Q: What does rev-vdW-DF2 give for NH$_{3}$ adsorbed at the Si-terminated (011) face of MnP-structured RhSi, with axes b < a < c (remark: this method missed its lab check on binding energies)?
A: The Gibbs adsorption energy within the harmonic approximation at 200 °C and 10 Pa is -0.01 eV, the Gibbs adsorption energy within the harmonic approximation at 300 °C and 10 Pa is 0.21 eV and the Gibbs adsorption energy within the harmonic approximation at 400 °C and 10 Pa is 0.43 eV.

Q: What does r2SCAN+rVV10//rev-vdW-DF2 give for the elementary step *ZnBr + *H → *Zn + *HBr over W(110) (remark: the same calculation in rev-vdW-DF2 missed its lab check; a lower path, on which other bonds change too, may exist; no saddle, and the path may rise further)?
A: The E$_{a}$ along the proposed path (from separately adsorbed reactants) is 2.32 eV.

Q: What does hybrid DFT (HSE06) give for Lu,Ta-codoped polar orthorhombic HfO$_{2}$ (Pca2₁) with 3.12% Lu and 3.12% Ta on the cation sites (0 GPa, Hf$_{30}$LuTaO$_{64}$ quasirandom supercell, single configuration, single domain, 1-axis on the long axis, 3-axis on the polarization vector as defined from cubic fluorite) (remark: not checked against measurements)?
A: The elastic modulus C44 is 98 GPa, the elastic modulus C55 is 90 GPa and the elastic modulus C66 is 134 GPa.

Q: What does HSE06-D3(BJ)//r2SCAN+rVV10 give for the reaction N-H* + Ru(tmm)(CO)3 → N-Ru(CO)3(tmm·H)* (Ru(tmm)(CO)3 = tricarbonyl(trimethylenemethane)ruthenium) at a full inhibitor layer of benzoic acid (bound by PhCOOH + NH2* → C7H5O2* + NH3; 4.3 per nm²), less one molecule per cell, on amorphous Si$_{3}$N$_{4}$ with 4.3×10¹⁴ cm⁻² NH$_{2}$ and 4.3×10¹⁴ cm⁻² NH (cell footprint 1.16 nm²) (remark: not checked against measurements; its edge-sharing tetrahedra may be unusually reactive; one patch of a glass that a learned potential made; the slab has a lower form)?
A: The reaction energy with the products still adsorbed, referenced to the separated reactants is 1.92 eV.